Simulation summary

Compound; Space group; Case; Theory; Remark; Result
α-alumina; R-3c; Tc atom occupying an Al lattice site (TcAl), net spin 2 μB at charge +2 and 3 μB at charge +1; HSE06; such values missed their lab check; photoluminescence linewidth at 0 K for recombination of a conduction-band electron with the defect in charge state +2 0.77 eV
dication [Co(C2H6NO)(H2O)4]²⁺ in water; -; "octahedral, singlet, ligand bound by 1 alcohol O and 1 amine N; ligand, in any protonation state: ethanolamine"; ωB97M-V/SMD//B3LYP-D4 with no outer waters; -; "HOMO energy level (E_HOMO) -9.890 eV; energy of the lowest unoccupied molecular orbital (which may be diffuse) -0.381 eV; solvation energy ΔE_solv in implicit solvent -922.9 kJ/mol; dipole moment in the center-of-mass frame 8.08 D"
gaseous TaF4(NiPr2)⁻; -; doublet, anion of: (diisopropylamido)tetrafluorotantalum; ωB97X-D3(BJ); -; zero-point vibrational energy 5.529 eV
amorphous phase of In-Ga-Zn-O with 2:3:1 cation stoichiometry; -; "Ga atom (bonded to 5 O; 3.50 Å from the defect) at interstitial H (charge -1; as H on metal; nearest metals Ga at 1.6 Å, In at 1.9 Å, Ga at 2.9 Å, In at 3.3 Å and Ga at 3.4 Å)"; r2SCAN; "such values missed their lab check; a learned potential made the glass; usually not the lowest form at this charge; includes a lasting rearrangement of the glass"; "⁷¹Ga C_Q -30.5 MHz; EFG tensor asymmetry 0.45"
clean (-111) facet of m-HfO2; -; ligand transfer O* + WOF4 → O-WOF3* + F*, which hands F to a top Hf atom (originally bonded to 6 O), 1.31 nm² cell; r2SCAN+rVV10; "the saddle covers only part of the step; the saddle may be that of another motion"; "Bader charge on the reacting Hf atom in the transition state 2.75 e; Bader charge on the reacting O atom in the transition state -1.09 e; Bader charge on the reacting W atom in the transition state 3.18 e; Bader charge on the reacting F atom in the transition state -0.72 e"
Al2Ti; Cmmm; anti-site disordering, long-range order parameter -0.01, where 1 is ordered and 0 random, begun with parallel moments; PBEsol; relaxed without spin; "site-averaged absolute magnetic moment 0.00 Bohr magnetons; largest absolute magnetic moment on any atom 0.02 Bohr magnetons"
Ru(0001), with a quarter layer of O in hcp hollows (2×2); -; "band of the C-H stretch of CH3 bonded to N (the highest in wavenumber of 3 such; 3 modes per cell) at the reacting site after the step Ti(NMe2)4 → Ti(NMe2)3* + NMe2*, 1.0 nm² cell"; PBEsol; "not checked against measurements; the product may have lower forms"; IR intensity per cell from the dynamic dipole normal to the surface 17 km/mol
ordered Hf0.5Zr0.5O2; Cmmm; K atom occupying a Zr lattice site (KZr); DD-RSH-CAM; -; "shortest K–O separation, defect charge -3 2.35 Å; off-center distance of the K dopant, charge state -3 0.01 Å"
amorphous InGaZnO4 with a surface OH density of 6.9 nm⁻²; -; "C atom (in C3H10NOSn; bonded to 3 H and Sn) of the adsorbed product of the step O-SnMe(NMe2)2* + H2O → O-SnMe(NMe2)(OH)* + HNMe2 (earlier: SnMe(NMe2)3 binds at O-H and loses NMe2 as HNMe2), coverage 0.86 per nm²"; r2SCAN on r2SCAN+rVV10 geometries; "one small patch, and a learned potential made the glass; the surface is metastable, as it has a lower form; the product may have lower forms"; "Bader charge on C in the ground state -0.45 e; final-state partial charge on C from Bader analysis, including the charge of the core hole -1.22 e; Bader electrons gained by the adsorbate upon core-hole creation (overestimates the charge transfer) 0.25"
Cl/NiAl(110) at a coverage of 8.7 atoms/nm² on the initially bare surface; -; recoil ejection of Cl from the surface, kick along the outward normal to the Cl atom, which has 1 Cl-Ni and 2 Cl-Al bonds to the surface and is outermost, 0.92 nm² cell at 0 K, one trajectory after a recoil of 3.829 eV; r2SCAN molecular dynamics; the fragment may still share charge with the slab where its flight was stopped; "m(Cl) within the atomic spheres at t = 13.2 fs 0.00 Bohr magnetons; m(Cl) within the atomic spheres at t = 24.57 fs 0.00 Bohr magnetons; m(Cl) within the atomic spheres at t = 40.43 fs 0.00 Bohr magnetons; m(Cl) within the atomic spheres at t = 55.98 fs 0.00 Bohr magnetons; m(Cl) within the atomic spheres at t = 78.04 fs 0.00 Bohr magnetons; m(Cl) within the atomic spheres at t = 101.41 fs 0.36 Bohr magnetons"
diamond cubic silicon; -; W on a lattice site (WSi), charge -1, spin 1/2, about D2d symmetry, nucleus: Si with 4 Si at 2.35 to 2.36 Å, 7.71 Å from the atom with the most spin, mean of 4 alike; PBEsol on HSE06 geometries; -; net unpaired spin inside the atomic Voronoi polyhedron 0.003 electrons
Si0.5Ge0.5(100)-(2×1):H (one H per dimer atom); -; etch step (*Ge)(*Si)(*SiH)GeH + H(g) → (*Si)(*SiH)GeH2 + *Ge• (H• breaking the Ge-Ge back bond), at a site with one Ge that starts bonded to H at 1.54, Si at 2.40, Si at 2.46 and Ge at 2.44 Å, whose 2.44 Å bond breaks, 1.22 nm² cell; HSE06-D3(BJ)//r2SCAN+rVV10; "not checked against measurements; one random arrangement of the alloy"; energy of reaction (infinitely separated reactants to product) -0.88 eV
indium gallium oxide (amorphous, 1 In per 2 Ga); -; "O atom (bonded to 3 Ga; 3.43 Å from the defect) at an O vacancy holding one H (charge -1; as H on metal; the missing O was bonded to 1 In and 3 Ga; nearest metals Ga at 1.7 Å, Ga at 1.9 Å, Ga at 2.2 Å, In at 2.5 Å and Ga at 3.4 Å)"; r2SCAN; "such values missed their lab check; a learned potential made the glass; it may ionize in a larger cell; metals trap two of the electrons, and in HSE06 such forms are almost never as stable as charge +1"; "C_Q(¹⁷O) 4.10 MHz; EFG tensor asymmetry 0.55"
reaction Ti(CH3)2Cp2* → Ti(CH3)Cp2* + CH3* on Si-terminated C54-TiSi2(111) precovered with 17.6 Ti per nm²; -; 1.82 nm² cell; rev-vdW-DF2; "this method missed its lab check on clean surfaces' barriers; the program warned about an electronic state; a lower path, on which other bonds change too, may exist; only an estimate, as no saddle converged"; transition-state energy relative to the gas-phase reactant -2.38 eV
iridium oxide (IrO2); P42/mnm; argon trapped by the iridium vacancy, Ar next to 6 O; r2SCAN; -; "closest Ar-O contact 2.18 Å; distance from Ar to the nearest ideal Ir lattice site (vacant) 0.52 Å"
hafnium disilicide (HfSi2); Cmcm; unsupported (010) film with a thickness of 0.97 nm, made, 6 atomic layers, both faces Si-terminated and cut 2.10 Å above the next Hf layer; PBEsol on rescaled r2SCAN geometries; -; g(EF), electronic density of states per atom at the Fermi level 0.716 states/(eV atom)
molybdenum disilicide (MoSi2); I4/mmm; unsupported (110) film with a thickness of 1.13 nm, made, 5 atomic layers, with 5.6 Cl atoms/nm² adsorbed in an ordered layer on the top face; RPBE on rescaled r2SCAN geometries; this method missed its lab check on elements' work functions; average work function of the top and bottom surfaces 5.01 eV
In_i in amorphous Ti37Al27C36; -; relaxed from the largest voids, mean over sites; r2SCAN; "this method missed its lab check; a learned potential made the glass; other atoms move most in some hops; an estimate, as the glass settled further at some sites; single hops understate the barrier to diffusion"; solution energy at the saddle point of the lowest-barrier hop, relative to bulk In 2.52 eV
pristine MgO (100) facet; -; "C atom (in C5HF6O2; bonded to 3 F and C; one of 2 alike) of reacted hexafluoroacetylacetone (enol) (split into C5HF6O2 (on Mg) and H (on O)), coverage 0.71 per nm²"; r2SCAN on r2SCAN+rVV10 geometries; other products may be lower; Bader charge on C in the ground state 1.81 e
pristine GaN (10-10) facet; -; Cl atom (bonded to Ga of the surface) of reacted SiHCl3 (split into Cl2HSi (on Ga and N) and Cl (on Ga)), coverage 1.01 per nm²; r2SCAN ΔSCF on r2SCAN+rVV10 geometries; "not checked against measurements; other products may be lower"; "Cl 2p3/2 binding energy shift relative to Cl bonded to Si in gas-phase SiHCl3 -3.10 eV; Cl 2p3/2 binding-energy shift excluding final-state relaxation, relative to Cl bound to Si in gaseous SiHCl3 -1.28 eV; electronic relaxation part of the chlorine 2p3/2 XPS shift, referenced to Cl attached to Si in SiHCl3 vapour -1.82 eV"
amorphous Si3N4 functionalized with NH2 (4.3/nm²) and NH (4.3/nm²); -; etch step (*N)2(*NH)Si(NH2) + HCl(g) → (*N)2(*NH)SiCl + NH3(g) (HCl replacing NH2), at the Si that starts bonded to N at 1.71, N at 1.71, N at 1.81 and N at 1.85 Å, whose 1.71 Å bond breaks, 1.16 nm² cell; r2SCAN+rVV10; "this method missed its lab check on barriers; a higher saddle may lie on the way; its edge-sharing tetrahedra may be unusually reactive; one patch of a glass that a learned potential made; one site of one small amorphous model; the saddle covers only a later part of the step; the saddle covers only part of the step; the surface is metastable, as it has a lower form"; activation energy of the reverse reaction starting from the adsorbed products 1.25 eV
O vacancy with added H near the Al2O3/In-terminated InP(001) interface; -; 0.1 Å into the amorphous Al2O3 from interface 1, the upper cation-terminated (001) face of InP against Al2O3; r2SCAN; "one site in one model; includes a wider rearrangement of the stack; the passivant doesn't stay bonded at the defect; a nearby site is lower; a lower state of another sort isn't counted; not checked against measurements"; binding energy of H referenced to interstitial H (4.4 Å into the amorphous Al2O3), Fermi energy at mid-gap of InP, positive = bound -0.24 eV
ferroelectric lithium tantalate; -; Sr atom occupying a Ta lattice site (SrTa); HSE06; -; "shortest Sr–O separation, defect charge +3 2.30 Å; off-center distance of the Sr dopant, charge state +3 0.47 Å; shortest Sr–O separation, defect charge +1 2.29 Å; off-center distance of the Sr dopant, charge state +1 0.30 Å; shortest Sr–O separation, defect charge -3 2.26 Å; off-center distance of the Sr dopant, charge state -3 0.14 Å"
gaseous InHMeCl; -; name: chlorohydrido(methyl)indium; binary-encounter-Bethe (BEB) theory on G0W0 levels//ωB97X-D3(BJ); not checked against measurements; electron energy at which the ionization cross section peaks 71 eV